First-principles data

compound & space group & case & theory & remark & T_N^MF (HSE06, energy mapping) [K] & θCW (HSE06, fit to magnetic configurations) [K] & magnon bandwidth from HSE06 energy mapping [meV] & spin-wave velocity (HSE06, total-energy mapping) [km s⁻¹] \\
\hline
BiMnVO₅ (bismuth manganese vanadium oxide) & P1̄, triclinic & transition: Néel & HSE06 fit to orders & from a doubtful fit & 15 & -6 & 2 & 0.8 \\
MgFe₂PdO₆ (magnesium iron palladium oxide) & R3, rhombohedral & transition: Néel & HSE06 fit to orders & - & 132 & -10 & 19 & 4.5 \\
BaNiF₄ (barium nickel tetrafluoride) & Cmc2₁, orthorhombic & transition: Néel & HSE06 fit to orders & - & 108 & -111 & 28 & 14.4 \\